First-principles data

1. Ni3ZnInGa (space group P-6m2): PBEsol density 8.06 g/cm³, states at Fermi level 0.40 per eV per atom
2. (10-14) rhombohedral YLaN2 surface (space group R-3m, #166): r²SCAN surface energy 0.8 J/m2